Calculated properties

Pb(111)/1L BiOCl contact by r2SCAN+rVV10 with HSE06 band edges (remark: this method failed a lab check: a barrier's change between two contacts, against spectra) => electron barrier -0.44 eV
Mg4PdPt2Au (R-3m, no. 166) by DFT (r2SCAN) => field gradient Vzz (Au) 1.03 ×10²¹ V/m², field gradient's asymmetry (Au) 0.00
TiFePtZn (F-43m, no. 216) by DFT (r2SCAN) => nearest neighbours (Pt–Zn) 2.63 Å
CaAg2InF8 (P2/m, no. 10) by DFT (r2SCAN) => spin wave stiffness 90 meV Å², exchange stiffness 0.23 pJ/m
LaSbO4 (P21/c, no. 14), O_i center, optimal growth conditions for forming the defect by r2SCAN with HSE06 band edges => formation energy with Fermi level at valence band top (charge +2) -0.06 eV, formation energy with Fermi level at valence band top (charge +1) 0.70 eV
Zr4IrPd3 (Pm, no. 6) by DFT (r2SCAN) => field gradient Vzz (Ir) 21.7 ×10²¹ V/m², field gradient's asymmetry (Ir) 0.07, quadrupole coupling size (Ir) 429 MHz, highest NQR line (Ir) 215 MHz
sodium electro-sodalite (Na4Al3Si3O12) by DFT (r2SCAN) => energy above hull 25 meV/atom, cohesive energy 5.71 eV/atom
HfMoMn4 (F-43m, no. 216) by r2SCAN+SOC => orbital moments (spins along b, Mn) 0.002 μB, orbital moments (spins along c, Mn) -0.002 μB
Rb3AuSn4 (Pmmn, no. 59) by DFT (r2SCAN) => field gradient Vzz (Au) -40.6 ×10²¹ V/m², field gradient's asymmetry (Au) 0.15, quadrupole coupling size (Au) 537 MHz, highest NQR line (Au) 270 MHz
BaRhSi (P4/nmm) by r2SCAN+rVV10 => resistivity times mean free path along worst axis 77.1 ×10⁻¹⁶ Ω m²
chalcopyrite AgInSe2 (I-42d, no. 122), structure relaxed with r2SCAN+rVV10 by G₀W₀@HSE06 => calculated least direct gap 1.37 eV; vs lab value: band gap 1.24 eV (chalcopyrite, direct)
B-Nb2O5 (C2/c, no. 15), Mo_Nb center, optimal growth conditions for forming the defect by r2SCAN with HSE06 band edges (remark: further charges may be stable) => formation energy with Fermi level in mid gap -0.48 eV
AgGa3As2Se2 (P-4m2), Mn on Ga's site, site 2f at 0.5 0.5 0.26, in the growth that favours it most by r2SCAN with HSE06 band edges => formation energy with Fermi level in mid gap 0.63 eV
AgZnVO4 (I-4), F on O's site by r2SCAN with HSE06 band edges => classical barrier to nonradiative capture (hole capture at charge 0) 1.19 eV
double perovskite Sr2YTaO6, V_Y center by hybrid DFT (HSE06) => transition level above valence band (+3/+2) 0.97 eV, transition level above valence band (+2/+1) 1.19 eV, transition level above valence band (+1/0) 1.43 eV, transition level below conduction band (+1/0) 4.04 eV
ZnZrNb2O8 (P2, no. 3) by DFT (r2SCAN) => hole polaron mass 11 m_e
GaAlO3 (Pna21, no. 33), Al_i center, optimal growth conditions for forming the defect by r2SCAN with HSE06 band edges (remark: further charges may be stable) => formation energy with Fermi level at valence band top (charge +3) -6.94 eV
β-AgGaO2 by GW (G₀W₀@r2SCAN) => calculated least direct gap 2.40 eV, calculated band gap with spin-orbit coupling 2.26 eV, calculated least direct gap with spin-orbit coupling 2.32 eV; vs lab value: band gap 2.1 eV (β)
a-Ge44As26Se20Te10 by r2SCAN with HSE06's shift (remark: a learned potential made the glass; this method failed a lab check: Tauc gap, between like materials) => calculated Tauc gap 0.529 eV
LaNiPtSn2 (P21/m) by DFT (r2SCAN) => field gradient's asymmetry (La) 0.02
Mn2FeO4 (C2/c, no. 15) by r2SCAN+U => volume 11.2 Å³/atom
Ba6NiPd2Au (R3, no. 146), Mössbauer signal from 197Au nuclei by DFT (r2SCAN) => quadrupole splitting (Au) -0.59 mm/s, field gradient Vzz (Au) -5.52 ×10²¹ V/m², field gradient's asymmetry (Au) 0.00
LiCrHfSe4 (P2/m) by r2SCAN+SOC => orbital moments (spins along [0.96 0 1], Cr) 0.009 μB, orbital moments (spins along b, Cr) 0.007 μB
CsAuThSe3 (Cmcm, no. 63) by r2SCAN+rVV10 => quadrupole coupling size (Au) 118 MHz, highest NQR line (Au) 59.7 MHz